First-principles data

Compound; Symmetry; Case; Method; Remark; Result
(010)-oriented monoclinic Au₂La₃As₄ surface; C2/m, monoclinic; d_slab = 8.4 Å; DFT-PBEsol; -; D(E) averaged from about 0.2 eV below to about 0.2 eV above E_F 0.311 states/eV per atom
ZrNbNiP; P21/m; (010) surface, 5.3 Å film; DFT-HSE06; -; D(E) averaged from about 0.2 eV below to about 0.2 eV above E_F 0.558 states/eV per atom
(001)-oriented monoclinic FeMn₂ surface; C2/c, monoclinic; d_slab = 9.8 Å; vdW-DF-cx; -; D(E) averaged from about 0.2 eV below to about 0.2 eV above E_F 1.293 states/eV per atom
(100)-oriented tetragonal PtRuW₂ surface; I4/mmm, tetragonal; d_slab = 5.8 Å; DFT-PBEsol; -; D(E) averaged from about 0.2 eV below to about 0.2 eV above E_F 1.048 states/eV per atom
Sc4Zn; I4/mmm; (101) surface, 6.4 Å film; rev-vdW-DF2; -; D(E) averaged from about 0.2 eV below to about 0.2 eV above E_F 1.925 states/eV per atom
tetragonal RhCaSi; P4/nmm, tetragonal; -; mBEEF; -; D(E) averaged from about 0.2 eV below to about 0.2 eV above E_F 0.431 states/eV per atom
(100)-oriented orthorhombic Ga₂Ta₄N surface; Pbam, orthorhombic; d_slab = 10.8 Å; DFT-PBEsol; -; D(E) averaged from about 0.2 eV below to about 0.2 eV above E_F 0.640 states/eV per atom
hexagonal SnAgSc; P6̄m2, hexagonal; -; vdW-DF2; -; "D(E) averaged from about 0.2 eV below to about 0.2 eV above E_F 0.651 states/eV per atom; Fermi-surface average of v_F 3.762 10⁵ m/s"
MgRuCoGe; F-43m; (110) surface, 6.3 Å film; PBEsol+SOC; -; "D(E) averaged from about 0.2 eV below to about 0.2 eV above E_F 1.129 states/eV per atom; largest local magnetic moment (spin contribution) 0.854 μ_B; maximum absolute site-resolved orbital moment m_orb 0.111 μ_B"
(110)-oriented tetragonal MnNb₄Ta₃ surface; P4/mmm, tetragonal; d_slab = 4.5 Å; DFT-HSE06; doubtful: the cells may be in different spin or electronic states, so their differences needn't come from the stated change; D(E) averaged from about 0.2 eV below to about 0.2 eV above E_F 0.708 states/eV per atom
(110)-oriented tetragonal Pd₄Cr surface; I4/m, tetragonal; d_slab = 4.3 Å; r2SCAN+SOC; not the ground state; "D(E) averaged from about 0.2 eV below to about 0.2 eV above E_F 1.010 states/eV per atom; largest local magnetic moment (spin contribution) 3.491 μ_B; maximum absolute site-resolved orbital moment m_orb 0.050 μ_B"
(101̄0)-oriented rhombohedral AgTi₃Te₆ surface; R3̄, rhombohedral; d_slab = 7.6 Å; HSE12s; -; D(E) averaged from about 0.2 eV below to about 0.2 eV above E_F 0.429 states/eV per atom